Calculated properties

TASK gives extra O atom at an interstitial site near the amorphous Al2O3/amorphous InGaZn4O7 interface (7.0 Å into the amorphous InGaZn4O7 from interface 2, bonded to 1 In + 3 Zn at charge +2, bonded to 1 Ga + 2 In + 1 Zn at charge -2) (remark: one site in one model; the glass itself may hold the carrier; the defect moves or rebonds away from this site; not converged with the cell's size; the same calculation in HSE06 missed its lab check) a 0/-2 trap level above the valence band edge of amorphous InGaZn4O7 of 0.43 eV.

r2SCAN ΔSCF predicts that an O atom (of a hydroxyl; neighbours Ga at 1.88 Å (which has 4 O), Zn at 1.93 Å (4 O); H at 1.005 Å; 1.0 Å from the defect) at interstitial H (charge +1; as a hydroxyl; nearest metals Ga at 2.5 Å, Zn at 2.5 Å, Zn at 2.9 Å, In at 3.1 Å and In at 3.4 Å) in amorphous InGaZnO4 of low density (5.24 g/cm³) (remark: a learned potential made the glass; without the cell's charged background, about 0.2 eV higher per unit of positive charge) has a core-electron binding energy shift ΔCEBE of O 1s from the O mean in the defect-free film of 1.31 eV.

B3LYP-D4/C-PCM predicts that the first transition state in the aqueous cleavage of the Si-O bond of Si(OSiH3)2(CH3)-OSiH3 (a cluster model of a low-k organosilicate) by H2PO4⁻ (3 further explicit waters, etchant at 1 mol/L, associative path; at this point: Si-O forms) has a Si–O distance to the leaving group of 1.722 Å, a magnitude of the imaginary wavenumber of 84 cm^-1, a bond-forming Si–O distance of 2.240 Å and an attack angle relative to the bond to the leaving group of 177 °.

B2GP-PLYP-D3(BJ)//ωB97X-D3(BJ) gives the TiBr3⁺ + Br + 2e⁻ channel in electron ionization of gaseous TiBr4 (remark: not checked against measurements) a thermodynamic threshold (T = 0 K) of 11.84 eV.

rev-vdW-DF2//r2SCAN+rVV10 predicts that the reaction Hf* + 4 F* + 3 HBr(g) → Hf vacancy + HfFBr3(g) + 3 HF(g) at a top Hf atom (originally bonded to 5 F and 1 O) on non-crystalline HfO2 with 6.7 F atoms per square nanometre (1.19 nm² cell) (remark: r2SCAN+rVV10 missed its lab check on which materials etch; one patch of a glass that a learned potential made; the surface is metastable, as it has a lower form) has an overall reaction energy per removed atom of 4.06 eV.

r2SCAN on r2SCAN+rVV10 geometries predicts that reacted benzaldehyde (inserted into a surface Si-Si bond) on Si(100)-(2×1) with one OH and one H coadsorbed on each dimer in a non-alternating arrangement along the row (coverage 0.85 per nm²) (remark: other products may be lower) has a ΔE_vac (adsorbate-covered minus adsorbate-free surface) of -0.01 eV.

HSE06 ΔSCF predicts that an O atom (bonded to 3 Si at 1.77 to 1.96 Å; 2.0 Å from the defect's centre; 1.0 Å into the amorphous SiO2 from the Si/SiO2 interface at the channel's upper face) at a Si dangling bond (backed by three Si, a centre of the Pb family) (charge +1; 0.5 Å into the Si from the Si/SiO2 interface at the channel's upper face) in a stack of HfO2 on SiO2/Si(110) (remark: atoms' shifts narrowly missed their lab check; one small model of the interface) has a ΔE_B(O 1s) relative to the average inside the defect-free amorphous SiO2 on the upper channel surface of 1.07 eV.

LAK on r2SCAN geometries predicts that an O atom (bonded to 2 In and 1 Ga; to 3 In and 1 Ga without the defect; 3.90 Å from the defect) at interstitial H (charge -1; as H on metal; nearest metals In at 1.7 Å, Zn at 2.3 Å, Ga at 3.0 Å, In at 3.4 Å and In at 3.4 Å) in amorphous multicomponent oxide with In, Ga and Zn cations in a mole ratio of 2:1:1 (remark: such values missed their lab check; a learned potential made the glass; usually not the lowest form at this charge) has a ¹⁷O quadrupole coupling C_Q (eQV_zz/h) of -2.52 MHz.

TASK gives D022 Al3Ta (I4/mmm) (D022 structure) (remark: not checked against measurements) a ρ₀λ product along a (constant mean free path approximation) of 69.1 ×10⁻¹⁶ Ω m², a (ρ₀λ)_c, constant mean free path of 54.8 ×10⁻¹⁶ Ω m² and a product of bulk resistivity and electron mean free path, averaged over current directions, with constant mean free path of 63.5 ×10⁻¹⁶ Ω m².

r2SCAN-D4//ωB97X-D3(BJ) predicts that the gas-phase dissociative ionization e⁻ + BMe(OH2) → BMe⁺ + H2O + 2 e⁻ (remark: not checked against measurements) has a thermodynamic threshold (T = 0 K) of 8.56 eV.

HSE06-D3(BJ)//r2SCAN+rVV10 with a CCSD(T) cluster correction predicts that the etch step (*O)3Si(OH) + HCl(g) → (*O)3SiCl + H2O(g) (HCl replacing OH) on non-crystalline SiO2 with free OH at an areal density of 1.4 nm⁻² (at the Si that starts bonded to O at 1.62, O at 1.64, O at 1.64 and O at 1.66 Å, whose 1.62 Å bond breaks, 1.45 nm² cell) (remark: not checked against measurements; one patch of a glass that a learned potential made; one site of one small amorphous model; the surface is metastable, as it has a lower form) has an energy of adsorption before reaction (negative = favourable) of -0.38 eV.

RPBE//rev-vdW-DF2 gives SiBr(a) → Br(a) + Si(a) on the Mo3Si(110) surface terminated by Si (remark: not checked against measurements) an energy of reaction with all species adsorbed separately of 0.01 eV.

RPBE//r2SCAN+rVV10 gives the etch step *MoBr3 + *Br → MoBr4(g) (the Mo is an adatom, and takes Br from the terrace) on Mo(110) whose terrace holds 3.6 Br atoms per nm² (1.12 nm² cell) (remark: not checked against measurements; the initial surface has a lower form; the open-shell product is less sure) an E_rxn to the isolated products of 3.51 eV.

PBEsol + a wind-force scattering model gives the jump of one host Ti atom into a neighboring Ti vacancy in Al2Ti (Cmmm) (3.78 Å jump with fractional vector 0, -0.31, 0, with the a axis shorter than b) (remark: the same calculation in r2SCAN missed its lab check; may depend on the cell's size; another atom leaves its site on the way; the calculated sign isn't robust; its sign is often wrong in transition metals) an electromigration wind-force coefficient K, Z*_wind × ρ, with j parallel to the jump vector (negative = force in the direction of electron flow) of 18 μΩ-cm.

r2SCAN+rVV10 gives Ru on Cd's site in wurtzite CdS (P63mc) (remark: this charge state isn't settled) a Q_Bader(Ru), q = 0 of 0.82 e.

r2SCAN meta-GGA gives an additional iridium atom in the amorphous Ni50Ta50 matrix (relaxed from the largest voids, mean over sites) (remark: not checked against measurements; a learned potential made the glass) a solution energy with bulk iridium as the reference state of -0.54 eV and a solution energy at the saddle point of the lowest-barrier hop, relative to bulk Ir of 1.15 eV.

RPBE gives a 4-atom Rh cluster on TiN(111) terminated by a complete NH layer at the positions of the next N layer (lowest form found, unreacted with the surface) (remark: the same calculation in r2SCAN+rVV10 missed its lab check; rests on an intact structure that is metastable against reacting with the surface; an idealized termination) an average adatom–adatom binding energy per atom of the cluster, isolated-adatom reference (positive = attractive) of 1.03 eV, an adatom detachment energy (one atom, final state an isolated adatom) of 2.36 eV, a formation energy per atom relative to the bulk metal of 2.29 eV, an E_b = (E_slab + n E_atom − E_cluster/slab)/n of 2.70 eV and a ΔE of fission into supported clusters of size 2 and 2 of 3.34 eV.

ωB97X-D3(BJ) predicts that the gas-phase reaction Al(CH3CH(CH3)O)(CH3)2 + Si(OCH3)(OSiH3)3 → Al(OSi(OSiH3)3)(CH3CH(CH3)O)(CH3) + C2H6 (second reactant: a molecular model of a methoxy group; surface modeled: silica) (remark: the new group bends back onto the metal, which a surface may not allow) has a ΔS_r(T = 298 K, P = 1 bar) of -111.5 J/(mol K) and a ZPE correction to ΔH_rxn of 11.3 kJ mol⁻¹.

r2SCAN meta-GGA predicts that an extra La atom in amorphous Ta2O5 (charge +3, mean over cells) (remark: a learned potential made the glass) has a Q_Bader(La) at the initial minimum of the migration path of 2.27 e, a total magnetization at the starting point of the migration path of 0 μ_B, a distance between La and the closest neighboring atom in the initial configuration for migration of 2.32 Å and a glass strain energy at the initial minimum of the migration path of 2.77 eV.

B2GP-PLYP-D3(BJ)//ωB97X-D3(BJ) gives the gas-phase dissociative electron attachment e⁻ + Mo(NtBu)2Br → Mo(NtBu)Br⁻ + NtBu (remark: not checked against measurements; spin-contaminated) a thermodynamic threshold (T = 0 K) of 3.53 eV.

RPBE gives interfacial Zn in the Rh(111)/Ti-TiN(111) coincidence interface (Ti-terminated TiN) (one solute atom per 1.00 nm², matched at 16:13 surface cells, rotated by 13.9°, TiN strained by -0.4% and -0.4%) (remark: the same calculation in r2SCAN missed its lab check; an idealized interface, with no sites tried inside the TiN; the conductor would break within itself first) a solute-induced change in the work of separation per solute atom in the Rice-Wang model, solute on the TiN side after fracture (negative = embrittling) of 0.22 eV.

r2SCAN+rVV10 predicts that O-deficient, Gd-doped monoclinic HfO2 (P21/c), 6.25% of cation sites holding Gd and 1.56% of O sites empty for charge neutrality (clamped to the polar phase's (001) plane at +1% biaxial strain, in its own lowest orientation, one quasi-random Hf30Gd2O63 cell) (remark: not checked against measurements) has a mean static dielectric constant at fixed strain of 17.6, a static permittivity normal to the film at fixed strain, with its long axis along the film's normal and its twofold axis in the film's plane of 15.0, a mean optical dielectric constant of 4.54, a smallest principal component of the clamped static dielectric tensor of 14.6, an intermediate principal static dielectric constant at constant strain of 18.9 and a maximum principal value of the clamped static dielectric tensor (constant strain) of 19.4.

ωB97X-D3(BJ) gives gaseous H2NO⁺ (singlet, cation of: aminoxyl radical) a Hirshfeld charge q(N) of 0.30 e, a Hirshfeld charge q(O) of 0.17 e and a Hirshfeld charge per H atom of 0.27 e.

r2SCAN+rVV10 gives the SnS2 (top)/GaS (bottom) bilayer with antiparallel orientation and AbbA BaC stacking (sites lettered from the bottom, anions in capitals, strained to a common lattice) (remark: not checked against measurements) a calculated bandgap energy of 1.2 eV.